Q: What does transition-state theory on rev-vdW-DF2//r²SCAN+rVV10 give for the etch step CH2F2(g) → CH2F (on 1 Si) + F (on 1 Si) (CH2F2 breaking its C-F bond) on adsorbate-free Si(100)-p(2×2) with tilted Si–Si dimers (1.18 nm² cell) (remark: not checked against measurements)?
A: The log10 of the reaction rate per free site in s⁻¹ from the gas phase at 1 Torr and 25 °C is 2.0, the log10 of the reaction rate per free site in s⁻¹ from the gas phase at 1 Torr and 250 °C is 2.0, the log10 of the reaction rate per free site in s⁻¹ from the gas phase at 1 Torr and 600 °C is 2.3, the log₁₀[k(25 °C)/s⁻¹] for reaction from the adsorbed complex is 9.1 and the log₁₀[k(250 °C)/s⁻¹] for reaction from the adsorbed complex is 10.5.

Q: What does transition-state theory on r²SCAN+rVV10 give for the reaction N-H* + SiI4 → N-SiI3* + HI (first ligand exchange) on β-Si<sub>3</sub>N<sub>4</sub>(0001) with mixed NH<sub>2</sub> (6.0 per nm²) and NH (6.0 per nm²) termination (1.50 nm² cell) (remark: this method missed its lab check on barriers; a lower path may exist)?
A: The log10 of the reaction rate per free site in s⁻¹ from the gas at 1 Torr and 100 °C is -8.8, the log10 of the reaction rate per free site in s⁻¹ from the gas at 1 Torr and 200 °C is -7.1, the log10 of the reaction rate per free site in s⁻¹ from the gas at 1 Torr and 300 °C is -6.0, the log10 of the reaction rate per free site in s⁻¹ from the gas at 1 Torr and 400 °C is -5.2, the lg(k/s⁻¹), adsorbed state → TS, at 100 °C is -2.2 and the lg(k/s⁻¹), adsorbed state → TS, at 200 °C is 0.8.

Q: What does transition-state theory on r²SCAN+rVV10 give for the etch step (*CH2)(*O)2SiF + HCl(g) → (*O)2SiClF + *CH3 (HCl breaking the Si-C back bond; CH2 in place of one of the site's O neighbours) on α-cristobalite SiO2(101) with 4.9 single silanols per nm² (1.63 nm² cell) (remark: this method missed its lab check on barriers)?
A: The log10 of the reaction rate per free site (s⁻¹) from the gas at 1 Torr and 25 °C is -29.2, the log10 of the reaction rate per free site (s⁻¹) from the gas at 1 Torr and 250 °C is -15.6, the log10 of the reaction rate per free site (s⁻¹) from the gas at 1 Torr and 600 °C is -8.2, the log10 of the rate coefficient in s⁻¹ for crossing the activation barrier from the adsorbed state, 25 °C is -26.9, the log10 of the rate coefficient in s⁻¹ for crossing the activation barrier from the adsorbed state, 250 °C is -10.1 and the log10 of the rate coefficient in s⁻¹ for crossing the activation barrier from the adsorbed state, 600 °C is -1.2.

Q: What does transition-state theory on r²SCAN+rVV10 give for the reaction SiH2Cl2(g) → SiHCl2* + H* (dissociative adsorption; SiHCl2 goes to the Ge atom and H to the Si atom) at neighbouring atoms of two dimers in one row (bare Si and bare Ge) on unpassivated, adsorbate-free Si(001) surface, 2×1 (2.36 nm² cell) (remark: this method missed its lab check on barriers; the path was followed in a higher electronic state)?
A: The log10 of the reaction rate per free site in s⁻¹ from the gas at 1 Torr and 400 °C is 1.5, the log10 of the reaction rate per free site in s⁻¹ from the gas at 1 Torr and 600 °C is 1.5, the log10 of the reaction rate per free site in s⁻¹ from the gas at 1 Torr and 800 °C is 1.5, the log10 of the reaction rate per free site in s⁻¹ from the gas at 1 Torr and 1000 °C is 1.6, the lg(k/s⁻¹), adsorbed state → TS, at 400 °C is 9.3 and the lg(k/s⁻¹), adsorbed state → TS, at 600 °C is 9.9.

Task: estimate the transition-state theory on RPBE//r²SCAN+rVV10 result for the reaction GeH4(g) + H* → GeH3* + H2(g) (exchange with a surface group; the molecule's Ge atom gives one of its own H atoms to the leaving group, and takes the surface's) at a surface Ge atom on Ge(001)-(2×1)-H surface (2.56 nm² cell) (remark: not checked against measurements; a lower path may exist).
Answer: log10 of the reaction rate per free site in s⁻¹ from the gas at 1 Torr and 300 °C -14.4, log10 of the reaction rate per free site in s⁻¹ from the gas at 1 Torr and 400 °C -11.5 and log10 of the reaction rate per free site in s⁻¹ from the gas at 1 Torr and 500 °C -9.3